{"formula": "amorphous InGaZnO4", "case": "In atom (neighbours O at 2.12, 2.14, 2.19, 2.20, 2.22 and 2.33 Å; nearest metal In at 3.16 Å; 4.0 Å from the defect) at an O vacancy (charge +1; the missing O was bonded to 2 Ga and 1 Zn; nearest metals Ga at 1.8 Å, Ga at 1.8 Å, Zn at 2.4 Å, Ga at 3.9 Å and In at 3.9 Å)", "xc": "DFT-r2SCAN", "remark": "a learned potential made the glass; this form is never the stable one in HSE06", "spin-up minus spin-down s-electron count in the atomic PAW sphere [electrons]": -0.001, "on-site p spin magnetisation within the PAW radius [electrons]": 0.000, "d-orbital spin population in the atom's PAW sphere [electrons]": 0.000}